Relaxed structures from a DFT study of TaCl5 adsorbed on Al-terminated Al3Ta(110) precovered with 17.2 H per nm²

They can include metastable forms and reference structures, such as a clean host or a free molecule. Learned potentials proposed many of the starting structures, and made any amorphous part.

A slab (Al66Cl5H24Ta19), relaxed in rev-vdW-DF2 with the first 48 atoms held:
114
Lattice="10.8783 0 0 -2.7196 12.8247 0 0 0 27.5" pbc="T T F"
Al 1.36 2.138 6
Al 4.079 2.138 6
Al 6.799 2.138 6
Al 9.518 2.138 6
Al -1.36 6.412 6
Al 1.36 6.412 6
Al 4.079 6.412 6
Al 6.799 6.412 6
Al -1.36 10.687 6
Al 1.36 10.687 6
Al 4.079 10.687 6
Al 6.799 10.687 6
Al 0 0 7.36
Ta 2.72 0 7.36
Al 5.439 0 7.36
Ta 8.159 0 7.36
Ta 0 4.275 7.36
Al 2.72 4.275 7.36
Ta 5.439 4.275 7.36
Al 8.159 4.275 7.36
Al 0 8.55 7.36
Ta 2.72 8.55 7.36
Al 5.439 8.55 7.36
Ta 8.159 8.55 7.36
Al 1.36 2.138 8.72
Al 4.079 2.138 8.72
Al 6.799 2.138 8.72
Al 9.518 2.138 8.72
Al -1.36 6.412 8.72
Al 1.36 6.412 8.72
Al 4.079 6.412 8.72
Al 6.799 6.412 8.72
Al -1.36 10.687 8.72
Al 1.36 10.687 8.72
Al 4.079 10.687 8.72
Al 6.799 10.687 8.72
Ta 0 0 10.079
Al 2.72 0 10.079
Ta 5.439 0 10.079
Al 8.159 0 10.079
Al 0 4.275 10.079
Ta 2.72 4.275 10.079
Al 5.439 4.275 10.079
Ta 8.159 4.275 10.079
Ta 0 8.55 10.079
Al 2.72 8.55 10.079
Ta 5.439 8.55 10.079
Al 8.159 8.55 10.079
Al 4.057 2.136 11.448
Al 9.518 2.144 11.439
Al 4.088 6.423 11.438
Al 6.817 6.421 11.428
Al 9.52 6.398 11.427
Al 6.803 10.688 11.417
Al 1.356 2.135 11.475
Al 6.802 2.143 11.451
Al 1.355 6.409 11.471
Al -1.359 10.668 11.451
Al 1.359 10.679 11.482
Al 4.097 10.687 11.524
Ta 8.173 0.018 12.81
Al 10.85 0.005 12.833
Ta 0.034 4.28 12.818
Al 2.736 4.326 12.777
Al 8.193 4.268 12.84
Al -0.022 8.505 12.8
Al 5.433 8.536 12.821
Ta 8.138 8.521 12.765
Ta -0.055 12.814 12.83
Ta 5.464 4.282 12.854
Ta 2.703 8.547 12.863
Al 2.732 12.761 12.874
H 4.592 2.808 13.479
H 4.131 0.798 13.674
Al -1.484 10.571 14.149
Al 6.813 10.643 14.094
Al 6.911 2.075 14.201
Al 9.609 2.14 14.19
Al 1.446 2.33 14.246
Al 1.274 6.299 14.244
Al 4.05 6.453 14.202
Al 6.79 6.485 14.192
Al 9.459 6.455 14.164
Al 1.274 10.547 14.268
H 2.189 0.764 14.434
H 3.12 9.564 14.389
H 2.602 11.731 14.435
H 0.175 11.991 14.448
H 2.519 7.796 14.511
Al 4.219 11.053 14.468
H 0.239 4.405 14.636
H 5.782 4.597 14.63
H 8.29 8.694 14.575
H 5.276 12.72 14.633
H -0.301 9.956 15.137
H 5.604 10.084 15.129
H 2.68 5.805 15.238
H 8.095 11.139 15.212
H 0.096 1.739 15.294
H 8.297 2.613 15.27
H 2.857 2.803 15.287
Al 4.571 3.316 15.318
H 8.111 5.965 15.281
H -0.072 6.889 15.277
H 5.391 6.85 15.304
H 5.743 1.944 15.491
H 1.614 10.488 15.937
H 4.638 3.975 16.765
Cl 3.978 11.435 16.768
Cl 0.94 12.779 17.258
Cl 2.521 8.48 17.45
Ta 1.731 10.648 17.791
Cl -0.357 9.907 18.355
Cl 2.724 11.101 19.802

A slab (Al66Cl5H24Ta19), relaxed in rev-vdW-DF2 with the first 48 atoms held:
114
Lattice="10.8783 0 0 -2.7196 12.8247 0 0 0 27.5" pbc="T T F"
Al 1.36 2.138 6
Al 4.079 2.138 6
Al 6.799 2.138 6
Al 9.518 2.138 6
Al -1.36 6.412 6
Al 1.36 6.412 6
Al 4.079 6.412 6
Al 6.799 6.412 6
Al -1.36 10.687 6
Al 1.36 10.687 6
Al 4.079 10.687 6
Al 6.799 10.687 6
Al 0 0 7.36
Ta 2.72 0 7.36
Al 5.439 0 7.36
Ta 8.159 0 7.36
Ta 0 4.275 7.36
Al 2.72 4.275 7.36
Ta 5.439 4.275 7.36
Al 8.159 4.275 7.36
Al 0 8.55 7.36
Ta 2.72 8.55 7.36
Al 5.439 8.55 7.36
Ta 8.159 8.55 7.36
Al 1.36 2.138 8.72
Al 4.079 2.138 8.72
Al 6.799 2.138 8.72
Al 9.518 2.138 8.72
Al -1.36 6.412 8.72
Al 1.36 6.412 8.72
Al 4.079 6.412 8.72
Al 6.799 6.412 8.72
Al -1.36 10.687 8.72
Al 1.36 10.687 8.72
Al 4.079 10.687 8.72
Al 6.799 10.687 8.72
Ta 0 0 10.079
Al 2.72 0 10.079
Ta 5.439 0 10.079
Al 8.159 0 10.079
Al 0 4.275 10.079
Ta 2.72 4.275 10.079
Al 5.439 4.275 10.079
Ta 8.159 4.275 10.079
Ta 0 8.55 10.079
Al 2.72 8.55 10.079
Ta 5.439 8.55 10.079
Al 8.159 8.55 10.079
Al 6.782 2.164 11.442
Al 6.774 6.431 11.424
Al 9.512 6.41 11.424
Al -1.371 10.656 11.439
Al 6.792 10.686 11.418
Al 1.338 2.119 11.459
Al 4.065 2.143 11.529
Al 9.501 2.121 11.455
Al 1.35 6.399 11.479
Al 4.074 6.427 11.461
Al 1.316 10.658 11.45
Al 4.071 10.691 11.455
Ta 8.112 8.518 12.746
Ta 8.106 0.06 12.841
Ta -0.007 4.257 12.85
Al 2.747 4.255 12.791
Ta 5.453 4.332 12.809
Al 8.142 4.413 12.772
Al -0.066 8.534 12.786
Al 8.1 12.735 12.78
Ta -0.087 12.794 12.84
Ta 2.654 8.55 12.858
Al 2.646 12.577 12.868
Al 5.404 8.602 12.958
H 4.114 0.824 13.605
H 6.682 0.51 13.989
H 9.57 3.704 14.064
Al -1.615 10.542 14.148
Al 6.681 10.673 14.126
Al 1.383 2.245 14.218
Al 6.737 2.357 14.198
Al 1.219 6.308 14.233
Al 4.003 6.436 14.206
Al 6.713 6.486 14.164
Al 9.37 6.566 14.182
Al 9.485 1.892 14.287
Al 1.153 10.561 14.275
Al 4.123 10.692 14.253
H 2.599 11.632 14.438
H 2.17 0.714 14.451
H 2.555 7.735 14.472
H 8.402 8.694 14.543
H 2.749 9.436 14.458
H 0.167 12.042 14.483
H 8.631 0.166 14.611
H 0.458 4.61 14.594
H 5.722 4.705 14.574
Al 4.354 3.303 15.116
H 2.598 5.79 15.208
H -0.422 10.02 15.179
H -0.012 1.685 15.33
H 8.153 2.588 15.265
H 2.668 2.693 15.322
H 8.056 6 15.284
H -0.15 6.92 15.256
H 5.259 6.871 15.332
H 7.891 11.048 15.293
H 5.59 1.979 15.454
H 1.516 10.493 15.934
H 4.39 4.005 16.55
Cl 4.142 10.851 16.596
Cl 2.155 8.266 17.349
Cl 1.499 12.802 17.336
Ta 1.857 10.543 17.775
Cl -0.308 10.235 18.447
Cl 3.033 10.711 19.731

A slab (Al66Cl5H24Ta19), relaxed in rev-vdW-DF2 with the first 48 atoms held:
114
Lattice="10.8783 0 0 -2.7196 12.8247 0 0 0 27.5" pbc="T T F"
Al 1.36 2.138 6
Al 4.079 2.138 6
Al 6.799 2.138 6
Al 9.518 2.138 6
Al -1.36 6.412 6
Al 1.36 6.412 6
Al 4.079 6.412 6
Al 6.799 6.412 6
Al -1.36 10.687 6
Al 1.36 10.687 6
Al 4.079 10.687 6
Al 6.799 10.687 6
Al 0 0 7.36
Ta 2.72 0 7.36
Al 5.439 0 7.36
Ta 8.159 0 7.36
Ta 0 4.275 7.36
Al 2.72 4.275 7.36
Ta 5.439 4.275 7.36
Al 8.159 4.275 7.36
Al 0 8.55 7.36
Ta 2.72 8.55 7.36
Al 5.439 8.55 7.36
Ta 8.159 8.55 7.36
Al 1.36 2.138 8.72
Al 4.079 2.138 8.72
Al 6.799 2.138 8.72
Al 9.518 2.138 8.72
Al -1.36 6.412 8.72
Al 1.36 6.412 8.72
Al 4.079 6.412 8.72
Al 6.799 6.412 8.72
Al -1.36 10.687 8.72
Al 1.36 10.687 8.72
Al 4.079 10.687 8.72
Al 6.799 10.687 8.72
Ta 0 0 10.079
Al 2.72 0 10.079
Ta 5.439 0 10.079
Al 8.159 0 10.079
Al 0 4.275 10.079
Ta 2.72 4.275 10.079
Al 5.439 4.275 10.079
Ta 8.159 4.275 10.079
Ta 0 8.55 10.079
Al 2.72 8.55 10.079
Ta 5.439 8.55 10.079
Al 8.159 8.55 10.079
Al 4.081 6.413 11.438
Al 6.804 6.388 11.433
Al 4.073 10.709 11.437
Al 6.79 10.673 11.441
Al 1.355 2.119 11.49
Al 4.074 2.15 11.487
Al 6.788 2.165 11.453
Al 9.506 2.152 11.457
Al -1.34 6.414 11.46
Al 1.373 6.422 11.452
Al -1.349 10.647 11.46
Al 1.369 10.681 11.478
Al 5.438 0.01 12.791
Ta 8.141 0.009 12.782
Al 2.75 4.219 12.841
Ta 0.033 4.28 12.841
Ta 5.457 4.315 12.823
Al 5.481 8.483 12.78
Ta 8.151 8.494 12.825
Al 0.003 8.573 12.798
Ta 2.738 8.583 12.816
Ta -0.025 12.768 12.825
Al 8.132 12.779 12.788
Al 8.182 4.392 12.913
H 4.076 1.004 13.5
H 4.122 9.151 13.933
Al 4.042 6.385 14.13
Al 1.421 6.462 14.134
Al 6.783 10.663 14.148
H 0.927 11.756 14.099
Al 1.497 2.032 14.222
Al 9.548 2.034 14.17
Al 6.798 2.136 14.159
Al 6.735 6.464 14.217
Al -1.424 10.633 14.182
Al -1.34 6.534 14.307
Al 4.16 11.003 14.283
H 0.081 5.149 14.445
H 2.236 0.386 14.548
H -0.007 3.438 14.452
H 5.626 4.706 14.603
H 2.475 8.116 14.553
H 8.361 8.986 14.565
H 5.404 12.785 14.611
Al 1.498 10.088 14.826
H 0.211 7.243 15.009
Al 4.431 3.207 15.094
H 5.183 7.082 15.132
H 0.046 1.462 15.163
H 8.251 2.619 15.171
H 2.708 5.916 15.215
H 5.493 10.248 15.242
H 8.045 11.223 15.186
H 2.681 2.593 15.293
H -0.395 10.126 15.343
H 5.638 1.825 15.411
H 2.995 11.226 15.418
H 7.028 6.071 15.876
H 1.508 9.756 16.388
H 4.311 3.779 16.571
Cl 9.503 6.04 16.637
Cl 7.319 8.499 17.22
Cl 7.148 3.918 17.55
Ta 7.211 6.231 17.748
Cl 4.985 6.347 18.23
Cl 8.319 6.337 19.748

A slab (Al66Cl5H24Ta19), relaxed in rev-vdW-DF2 with the first 48 atoms held:
114
Lattice="10.8783 0 0 -2.7196 12.8247 0 0 0 27.5" pbc="T T F"
Al 1.36 2.138 6
Al 4.079 2.138 6
Al 6.799 2.138 6
Al 9.518 2.138 6
Al -1.36 6.412 6
Al 1.36 6.412 6
Al 4.079 6.412 6
Al 6.799 6.412 6
Al -1.36 10.687 6
Al 1.36 10.687 6
Al 4.079 10.687 6
Al 6.799 10.687 6
Al 0 0 7.36
Ta 2.72 0 7.36
Al 5.439 0 7.36
Ta 8.159 0 7.36
Ta 0 4.275 7.36
Al 2.72 4.275 7.36
Ta 5.439 4.275 7.36
Al 8.159 4.275 7.36
Al 0 8.55 7.36
Ta 2.72 8.55 7.36
Al 5.439 8.55 7.36
Ta 8.159 8.55 7.36
Al 1.36 2.138 8.72
Al 4.079 2.138 8.72
Al 6.799 2.138 8.72
Al 9.518 2.138 8.72
Al -1.36 6.412 8.72
Al 1.36 6.412 8.72
Al 4.079 6.412 8.72
Al 6.799 6.412 8.72
Al -1.36 10.687 8.72
Al 1.36 10.687 8.72
Al 4.079 10.687 8.72
Al 6.799 10.687 8.72
Ta 0 0 10.079
Al 2.72 0 10.079
Ta 5.439 0 10.079
Al 8.159 0 10.079
Al 0 4.275 10.079
Ta 2.72 4.275 10.079
Al 5.439 4.275 10.079
Ta 8.159 4.275 10.079
Ta 0 8.55 10.079
Al 2.72 8.55 10.079
Ta 5.439 8.55 10.079
Al 8.159 8.55 10.079
Al 6.789 2.159 11.445
Al 4.087 6.407 11.443
Al 6.807 6.397 11.437
Al -1.352 10.662 11.436
Al 4.075 10.705 11.449
Al 6.79 10.686 11.43
Al 1.35 2.115 11.495
Al 9.513 2.145 11.46
Al 4.072 2.151 11.489
Al -1.35 6.415 11.455
Al 1.371 6.406 11.488
Al 1.37 10.682 11.496
Al 5.456 0.033 12.772
Ta 8.156 0.011 12.806
Al 2.767 4.206 12.845
Ta 5.477 4.31 12.82
Al 8.187 4.307 12.819
Al 5.452 8.502 12.796
Ta 8.122 8.541 12.775
Al -0.038 8.57 12.753
Ta -0.008 12.77 12.835
Al 8.149 12.782 12.808
Ta 0.028 4.275 12.885
Ta 2.702 8.562 12.863
H 4.101 0.998 13.498
H 4.048 9.173 14.011
Al -1.469 10.608 14.147
Al 9.569 2.01 14.213
Al 1.551 2.087 14.243
Al 6.827 2.141 14.166
Al 4.032 6.378 14.167
Al 6.736 6.432 14.174
Al 1.324 6.533 14.236
Al 9.4 6.565 14.195
Al 6.792 10.636 14.16
Al 4.166 11.027 14.313
H 0.777 11.924 14.295
H 2.27 0.482 14.533
H -0.402 3.553 14.501
H 0.43 5 14.514
H 5.806 4.672 14.583
H 2.347 8.153 14.613
H 8.474 8.457 14.57
Al 1.417 10.294 14.588
H 5.305 12.752 14.633
Al 4.489 3.243 15.137
H 0.137 1.54 15.202
H 8.257 2.589 15.234
H 2.682 5.884 15.19
H 5.31 6.927 15.235
H -0.116 7.047 15.212
H -0.313 10.059 15.184
H 8.069 11.15 15.248
H 2.805 2.59 15.335
H 8.056 6.013 15.29
H 5.48 10.265 15.264
H 2.834 11.323 15.261
H 5.686 1.849 15.439
H 1.507 9.77 16.187
H 4.511 3.904 16.59
Cl 1.998 7.496 17.628
Cl -0.789 9.181 17.773
Cl 3.725 10.261 17.815
Cl 0.919 11.988 17.769
Ta 1.457 9.736 18.114
Cl 1.474 9.647 20.398

A slab (Al66Cl5H24Ta19), relaxed in rev-vdW-DF2 with the first 48 atoms held:
114
Lattice="10.8783 0 0 -2.7196 12.8247 0 0 0 27.5" pbc="T T F"
Al 1.36 2.138 6
Al 4.079 2.138 6
Al 6.799 2.138 6
Al 9.518 2.138 6
Al -1.36 6.412 6
Al 1.36 6.412 6
Al 4.079 6.412 6
Al 6.799 6.412 6
Al -1.36 10.687 6
Al 1.36 10.687 6
Al 4.079 10.687 6
Al 6.799 10.687 6
Al 0 0 7.36
Ta 2.72 0 7.36
Al 5.439 0 7.36
Ta 8.159 0 7.36
Ta 0 4.275 7.36
Al 2.72 4.275 7.36
Ta 5.439 4.275 7.36
Al 8.159 4.275 7.36
Al 0 8.55 7.36
Ta 2.72 8.55 7.36
Al 5.439 8.55 7.36
Ta 8.159 8.55 7.36
Al 1.36 2.138 8.72
Al 4.079 2.138 8.72
Al 6.799 2.138 8.72
Al 9.518 2.138 8.72
Al -1.36 6.412 8.72
Al 1.36 6.412 8.72
Al 4.079 6.412 8.72
Al 6.799 6.412 8.72
Al -1.36 10.687 8.72
Al 1.36 10.687 8.72
Al 4.079 10.687 8.72
Al 6.799 10.687 8.72
Ta 0 0 10.079
Al 2.72 0 10.079
Ta 5.439 0 10.079
Al 8.159 0 10.079
Al 0 4.275 10.079
Ta 2.72 4.275 10.079
Al 5.439 4.275 10.079
Ta 8.159 4.275 10.079
Ta 0 8.55 10.079
Al 2.72 8.55 10.079
Ta 5.439 8.55 10.079
Al 8.159 8.55 10.079
Al 6.786 2.156 11.447
Al 4.084 6.41 11.449
Al 6.807 6.394 11.432
Al -1.351 10.663 11.444
Al 6.791 10.684 11.428
Al 1.36 2.117 11.5
Al 9.517 2.139 11.45
Al 4.073 2.151 11.496
Al -1.353 6.417 11.464
Al 1.366 6.42 11.474
Al 1.372 10.679 11.486
Al 4.076 10.703 11.451
Al 5.448 0.001 12.789
Ta 8.153 0.009 12.788
Ta 0.02 4.278 12.849
Ta 5.472 4.311 12.828
Al 8.184 4.281 12.818
Al 5.469 8.502 12.798
Ta 8.14 8.536 12.775
Al -0.01 8.601 12.778
Ta -0.014 12.769 12.838
Al 8.143 12.779 12.806
Al 2.752 4.23 12.852
Ta 2.721 8.568 12.868
H 4.092 1.011 13.488
H 4.079 9.215 13.981
Al 9.553 2.034 14.184
Al 1.508 2.053 14.242
Al 6.809 2.124 14.164
Al 4.057 6.392 14.18
Al 6.763 6.419 14.156
Al 1.346 6.465 14.201
Al 9.443 6.593 14.21
Al -1.44 10.63 14.166
Al 6.82 10.632 14.153
H 0.907 11.801 14.174
Al 4.212 11.055 14.341
H -0.069 5.143 14.445
H -0.013 3.434 14.453
H 2.263 0.434 14.553
H 5.789 4.651 14.599
H 2.4 8.132 14.614
H 8.464 8.379 14.574
H 5.353 12.8 14.618
Al 1.467 10.152 14.815
Al 4.458 3.233 15.11
H 0.074 1.463 15.159
H 8.252 2.598 15.2
H 2.694 5.916 15.237
H 8.116 5.98 15.233
H 5.354 6.927 15.241
H -0.015 7.108 15.182
H 8.071 11.179 15.237
H 2.742 2.606 15.297
H -0.407 10.068 15.299
H 5.536 10.269 15.28
H 5.662 1.837 15.431
H 3.031 11.272 15.441
H 1.486 9.924 16.393
H 4.423 3.84 16.586
Cl 0.678 4.35 17.19
Cl 7.363 4.283 17.568
Cl -1.391 6.67 18.02
Cl 9.575 2.008 18.157
Ta 9.537 4.344 18.323
Cl 9.73 4.417 20.569

A slab (Al66Cl5H24Ta19), relaxed in rev-vdW-DF2 with the first 48 atoms held:
114
Lattice="10.8783 0 0 -2.7196 12.8247 0 0 0 27.5" pbc="T T F"
Al 1.36 2.138 6
Al 4.079 2.138 6
Al 6.799 2.138 6
Al 9.518 2.138 6
Al -1.36 6.412 6
Al 1.36 6.412 6
Al 4.079 6.412 6
Al 6.799 6.412 6
Al -1.36 10.687 6
Al 1.36 10.687 6
Al 4.079 10.687 6
Al 6.799 10.687 6
Al 0 0 7.36
Ta 2.72 0 7.36
Al 5.439 0 7.36
Ta 8.159 0 7.36
Ta 0 4.275 7.36
Al 2.72 4.275 7.36
Ta 5.439 4.275 7.36
Al 8.159 4.275 7.36
Al 0 8.55 7.36
Ta 2.72 8.55 7.36
Al 5.439 8.55 7.36
Ta 8.159 8.55 7.36
Al 1.36 2.138 8.72
Al 4.079 2.138 8.72
Al 6.799 2.138 8.72
Al 9.518 2.138 8.72
Al -1.36 6.412 8.72
Al 1.36 6.412 8.72
Al 4.079 6.412 8.72
Al 6.799 6.412 8.72
Al -1.36 10.687 8.72
Al 1.36 10.687 8.72
Al 4.079 10.687 8.72
Al 6.799 10.687 8.72
Ta 0 0 10.079
Al 2.72 0 10.079
Ta 5.439 0 10.079
Al 8.159 0 10.079
Al 0 4.275 10.079
Ta 2.72 4.275 10.079
Al 5.439 4.275 10.079
Ta 8.159 4.275 10.079
Ta 0 8.55 10.079
Al 2.72 8.55 10.079
Ta 5.439 8.55 10.079
Al 8.159 8.55 10.079
Al 6.786 2.155 11.447
Al 4.084 6.411 11.449
Al 6.807 6.395 11.432
Al -1.351 10.663 11.444
Al 6.791 10.684 11.428
Al 1.36 2.117 11.499
Al 9.517 2.139 11.45
Al 4.073 2.152 11.495
Al -1.353 6.417 11.464
Al 1.365 6.421 11.473
Al 1.372 10.679 11.486
Al 4.076 10.703 11.451
Al 5.446 0.002 12.789
Ta 8.152 0.009 12.788
Ta 0.019 4.278 12.847
Ta 5.47 4.311 12.828
Al 8.183 4.279 12.818
Al 5.468 8.502 12.798
Ta 8.14 8.536 12.775
Al -0.01 8.601 12.777
Ta -0.015 12.769 12.838
Al 8.141 12.78 12.805
Al 2.75 4.231 12.85
Ta 2.721 8.568 12.868
H 4.09 1.011 13.488
H 4.078 9.215 13.982
Al 9.55 2.037 14.184
Al 1.503 2.052 14.242
Al 6.807 2.125 14.164
Al 4.056 6.392 14.18
Al 6.763 6.418 14.155
Al 1.346 6.463 14.2
Al 9.443 6.594 14.21
Al -1.44 10.63 14.166
Al 6.819 10.631 14.153
H 0.906 11.801 14.174
Al 4.21 11.055 14.34
H -0.08 5.144 14.442
H 0 3.433 14.451
H 2.261 0.435 14.553
H 5.784 4.651 14.599
H 2.4 8.13 14.613
H 8.463 8.375 14.575
H 5.351 12.798 14.618
Al 1.466 10.152 14.814
Al 4.453 3.233 15.107
H 0.068 1.464 15.163
H 8.252 2.598 15.204
H 2.693 5.914 15.237
H 8.116 5.974 15.225
H 5.354 6.927 15.241
H -0.012 7.108 15.18
H 8.07 11.18 15.237
H 2.732 2.609 15.296
H -0.408 10.068 15.3
H 5.535 10.269 15.28
H 5.658 1.838 15.431
H 3.03 11.272 15.44
H 1.485 9.924 16.393
H 4.409 3.839 16.582
Cl 0.604 4.359 17.199
Cl 7.294 4.316 17.55
Cl 9.421 6.707 17.973
Cl 9.491 2.048 18.223
Ta 9.459 4.387 18.325
Cl 9.633 4.514 20.57

A slab (Al66H24Ta18), relaxed in rev-vdW-DF2 with the first 48 atoms held:
108
Lattice="10.8783 0 0 -2.7196 12.8247 0 0 0 27.5" pbc="T T F"
Al 1.36 2.138 6
Al 4.079 2.138 6
Al 6.799 2.138 6
Al 9.518 2.138 6
Al -1.36 6.412 6
Al 1.36 6.412 6
Al 4.079 6.412 6
Al 6.799 6.412 6
Al -1.36 10.687 6
Al 1.36 10.687 6
Al 4.079 10.687 6
Al 6.799 10.687 6
Al 0 0 7.36
Ta 2.72 0 7.36
Al 5.439 0 7.36
Ta 8.159 0 7.36
Ta 0 4.275 7.36
Al 2.72 4.275 7.36
Ta 5.439 4.275 7.36
Al 8.159 4.275 7.36
Al 0 8.55 7.36
Ta 2.72 8.55 7.36
Al 5.439 8.55 7.36
Ta 8.159 8.55 7.36
Al 1.36 2.138 8.72
Al 4.079 2.138 8.72
Al 6.799 2.138 8.72
Al 9.518 2.138 8.72
Al -1.36 6.412 8.72
Al 1.36 6.412 8.72
Al 4.079 6.412 8.72
Al 6.799 6.412 8.72
Al -1.36 10.687 8.72
Al 1.36 10.687 8.72
Al 4.079 10.687 8.72
Al 6.799 10.687 8.72
Ta 0 0 10.079
Al 2.72 0 10.079
Ta 5.439 0 10.079
Al 8.159 0 10.079
Al 0 4.275 10.079
Ta 2.72 4.275 10.079
Al 5.439 4.275 10.079
Ta 8.159 4.275 10.079
Ta 0 8.55 10.079
Al 2.72 8.55 10.079
Ta 5.439 8.55 10.079
Al 8.159 8.55 10.079
Al 4.052 2.136 11.439
Al 9.52 2.142 11.438
Al 6.809 2.154 11.442
Al -1.358 6.408 11.431
Al 4.085 6.419 11.434
Al 6.816 6.422 11.43
Al 6.8 10.689 11.427
Al 1.354 2.121 11.484
Al 1.348 6.417 11.481
Al -1.353 10.673 11.464
Al 1.361 10.687 11.534
Al 4.081 10.685 11.463
Al 5.454 0.014 12.789
Ta 8.153 0.019 12.787
Ta 0.032 4.277 12.817
Al 2.733 4.307 12.775
Al 8.195 4.267 12.841
Al 5.418 8.54 12.812
Ta 8.114 8.533 12.779
Al -0.033 8.569 12.825
Al 8.131 12.809 12.836
Ta 5.466 4.279 12.852
Ta 2.699 8.544 12.876
Ta -0.032 12.8 12.86
H 4.616 2.793 13.47
H 4.161 0.756 13.724
Al 6.729 10.665 14.138
Al 6.933 2.059 14.202
Al 9.631 2.144 14.181
Al 1.486 2.249 14.217
Al 4.04 6.421 14.186
Al 6.777 6.477 14.187
Al 9.44 6.48 14.153
Al -1.524 10.582 14.19
Al 4.108 10.884 14.178
Al 1.251 6.223 14.27
H 0.419 11.838 14.383
H 2.217 0.666 14.511
H 2.413 7.702 14.462
H 3.103 9.348 14.475
H 0.234 4.438 14.636
H 5.804 4.593 14.625
H 8.286 8.654 14.589
H 5.253 12.653 14.597
Al 1.343 10.325 14.734
H 2.82 11.495 15.043
H 5.392 10.221 15.22
H 7.968 11.153 15.239
H 0.114 1.721 15.278
H 8.318 2.594 15.273
H 2.88 2.775 15.271
Al 4.581 3.314 15.301
H 2.677 5.778 15.261
H 8.103 5.966 15.273
H 5.373 6.847 15.29
H -0.082 6.884 15.266
H -0.516 10.041 15.347
H 5.751 1.931 15.482
H 1.481 10.03 16.296
H 4.655 3.959 16.755
